First-principles data

* SrAu2O4 (I41/a), at 300 K: r2SCAN a-axis phonon thermal conductivity κph 14 W/(m K), κph ∥ b 14 W/(m K), κL along c 17 W/(m K)